First-principles data

Within rev-vdW-DF2, the reaction CHCNC* → CHC* + CN* on Ru(10-15) is found to have a N-C distance in the transition state (breaking bond) of 1.82 Å, a magnitude of the transition state's imaginary frequency (rigid slab) of 489 cm-1, a net Bader charge on the adsorbate in the transition state of -1.24 e and a zero-point correction to the forward barrier of -0.09 eV. Within ωB97M-V//ωB97X-D3(BJ), gaseous MoO2(OH) (name: hydroxodioxomolybdenum) is found to have a Mo 4d share of the orbital emptied by vertical ionization of 56 %, a O 2p share of the orbital emptied by vertical ionization of 20 %, a Mo 5s share of the orbital emptied by vertical ionization of 18 %, a share of the orbital emptied by vertical ionization that lies outside the free atoms' occupied shells of 6 % and a root-mean-square radius of the orbital emptied by vertical ionization of 1.4 Å. Within ωB97X-D3(BJ), gaseous AlBr2⁺ (singlet, cation of: aluminium dibromide) is found to have a Hirshfeld charge on the Al atom of 0.83 e and a Hirshfeld charge on each Br atom of 0.08 e. AlClI2 adsorbed on RhAl(110) exposing both Al and Rh atoms was studied in r²SCAN+rVV10//rev-vdW-DF2 (remark: the same calculation in rev-vdW-DF2 missed its lab check on binding energies; a pose with a barely broken bond is lower; some starts fell apart, so it may be short-lived), where its harmonic free energy of adsorption at 10 Pa (200 °C) equals -1.43 eV, its harmonic free energy of adsorption at 10 Pa (300 °C) equals -1.16 eV and its harmonic free energy of adsorption at 10 Pa (400 °C) equals -0.90 eV. Within RPBE//rev-vdW-DF2, the surface reaction BCl2_ads → BCl_ads + Cl_ads on single-crystal Rh(211) (remark: the top lies below the separated reactants or products) is found to have an activation barrier from the adsorbed reactant of -0.01 eV. Within LDA, Ruddlesden-Popper Ca3Ti2O7 (stress-free) (remark: not checked against measurements) is found to have an energy relative to 2 perovskite CaTiO3 + 1 rock-salt CaO of 148.8 meV per formula unit. Within TASK on r²SCAN geometries, hexagonal ZnO (P63mc) with Mo substituting for 6.25% of the Zn atoms (2.6×10²¹ cm⁻³) (periodic dopants in the neutral charge state, lattice vectors of the r2SCAN-relaxed undoped host, spin-orbit effects omitted) (remark: not checked against measurements; dopant states pin the Fermi level, so the carrier count is an estimate) is found to have a shift of the valence band edge on doping (aligned at the host's cores) of -0.066 eV, a spectral weight kept by the valence band edge of 74 %, a share of the valence band edge on Mo of 0.3 %, a spin splitting of the valence band edge (minority minus majority) of 0.017 eV, a shift of the conduction band edge on doping (aligned at the host's cores) of -0.085 eV and a spectral weight kept by the conduction band edge of 96 %. Within r²SCAN on HSE06 geometries, the (C_{Si} + Sn_{Si}) complex in alpha-quartz SiO2 (charge +1, spin 1/2, about C1 symmetry, nucleus: Si with 4 O at 1.61 to 1.62 Å, 3.44 Å from the atom with the most spin) (remark: the isotropic part lacks core polarization) is found to have an isotropic ²⁹Si hyperfine coupling a of 2.56 MHz and an axial ²⁹Si hyperfine coupling b (A∥ = a + 2b) of -0.55 MHz. Within r²SCAN-D4//ωB97X-D3(BJ), gas-phase negative ion formation via e⁻ + Ge(O)H2 → GeH2 + O⁻ (remark: not checked against measurements) is found to have a thermochemical threshold energy at 0 K of 3.21 eV. Within transition-state theory on ωB97M-V//PBE0-D3(BJ), the gas-phase reaction Zr(NMe2)3(OtBu) → Zr(NMe2)3(OH) + Me2C=CH2 (remark: not checked against measurements) is found to have a log10 of the high-pressure rate constant in s⁻¹ (200 °C) of -15.1, a log10 of the high-pressure rate constant in s⁻¹ (300 °C) of -10.0 and a log10 of the high-pressure rate constant in s⁻¹ (400 °C) of -6.4. Within ωB97X-D3(BJ), gaseous Cl2 (name: chlorine) is found to have a Cl-Cl distance of 1.982 Å. Within PBE0-D3(BJ)//ωB97X-D3(BJ), the gas-phase dissociation SiH3(NEt2) → SiH3 + NEt2 (remark: not checked against measurements) is found to have a bond dissociation energy at 0 K of 3.54 eV. Within ωB97X-D3(BJ), gaseous CuO2⁻ (triplet, anion of: copper dioxide) is found to have a zero-point energy of 0.098 eV. The reaction O-H* + O-SiH3* → (O)2SiH2* + H2 (later ligand exchange; following O-H* + SiH3(NiPr2) → O-SiH3* + HNiPr2; the grafted Si is bonded to one O of the surface) on hydroxylated α-Al2O3(0001) surface (15.3 bridging OH nm⁻²) (lateral cell area of 1.37 nm²) was studied in rev-vdW-DF2//r²SCAN+rVV10 (remark: r2SCAN+rVV10 missed its lab check on barriers), where its activation barrier equals 1.34 eV and its reverse barrier (from the adsorbed products) equals 1.71 eV. The band of the antisymmetric Ge-H stretch of GeH3 bonded to Ge (2 modes per cell) at the reacting site after the step GeH4(g) → GeH3* + H* (at two bonded surface atoms (bare Ge and bare Ge)) on otherwise H-covered Ge(110) (1.4 nm² cell) was studied in PBEsol (remark: the product may have lower forms), where its mean length of the stretching bonds equals 1.537 Å. the gas-phase reaction WBr3 → WBr2 + Br was studied in PBE0-D3(BJ), where its W-Br distance to the leaving ligand in the reactant equals 2.380 Å, its total Wiberg-Mayer bond order to the leaving ligand equals 1.03, its relaxed force constant of the bond that breaks equals 247 N/m, its Bader charge on the leaving ligand in the reactant equals -0.47 e and its electronic dissociation energy to unrelaxed fragments equals 390 kJ/mol.